Simulation summary

Compound; Symmetry; System; Functional; γ_surf [J m⁻²]
In3Pt2; P-3m1; (01-11) surface; r²SCAN; 0.95
Sr3SbBr3; Pm-3m; (310) surface; r²SCAN; 0.37